First-principles data

| crystal | symmetry | functional | remark | maximum zone-center phonon frequency (no LO-TO splitting) [cm⁻¹] |
|---|---|---|---|---|
| AlCd | R-3m | PBE | doubtful: the k-mesh, or the interpolation on it, may be too coarse; without LO-TO splitting | 173 |